We ran r2SCAN+rVV10+SOC on the neutral $\mathrm{Mg_{Zr}}$ defect in MgZr$_{3}$N (Pm$\bar{3}$m) (35-atom cell, μ$_{i}$ = μ$_{i}$(pure element)) (remark: doubtful: it includes the strain energy of another functional's geometry) and found that its defect formation enthalpy ΔH$_{f}$ is 1.01 eV.